Simulation summary

1. (111) surface of diamond covered with hydrogen except at the reaction site, reaction NH2* → NH2(g) (desorption of a radical) at a surface C atom, next to an H-covered C atom, in-plane cell area 0.88 nm²: HSE06-D3(BJ)//r2SCAN+rVV10 (remark: not checked against measurements) energy change on desorption 3.77 eV